Calculated properties

- Cr3Cs2F12Li in R-3m: r2SCAN+U shifted to the HSE06 gap absorption threshold for vertical transitions at α = 1 μm⁻¹ 5.01 eV, calculated absorption edge offset above E_g 0.16 eV, absorption threshold for vertical transitions at α = 10 μm⁻¹ 8.12 eV, direct-transition absorption coefficient α(589 nm) 0.00 per μm, maximum theoretical PV efficiency for a 0.5-micrometer-thick absorber (direct absorption only) 0.0 %
- Ag2Cd3Cl8 in C2/m: r2SCAN+rVV10 shifted to the HSE06 gap absorption threshold for vertical transitions at α = 1 μm⁻¹ 4.14 eV, calculated absorption edge offset above E_g 0.27 eV, absorption threshold for vertical transitions at α = 10 μm⁻¹ 5.31 eV, direct-transition absorption coefficient α(589 nm) 0.00 per μm, maximum theoretical PV efficiency for a 0.5-micrometer-thick absorber (direct absorption only) 0.0 %
- Cs2Li2Se4Si in P-1: r2SCAN+rVV10 shifted to the HSE06 gap absorption threshold for vertical transitions at α = 1 μm⁻¹ 3.65 eV, calculated absorption edge offset above E_g 0.34 eV, absorption threshold for vertical transitions at α = 10 μm⁻¹ 4.10 eV, direct-transition absorption coefficient α(589 nm) 0.00 per μm, maximum theoretical PV efficiency for a 0.5-micrometer-thick absorber (direct absorption only) 0.8 %
- NaCo2As3O10 in P-1: r2SCAN+U shifted to the HSE06 gap absorption threshold for vertical transitions at α = 1 μm⁻¹ 4.41 eV, calculated absorption edge offset above E_g 0.90 eV, absorption threshold for vertical transitions at α = 10 μm⁻¹ 5.33 eV, direct-transition absorption coefficient α(589 nm) 0.00 per μm, maximum theoretical PV efficiency for a 0.5-micrometer-thick absorber (direct absorption only) 0.1 %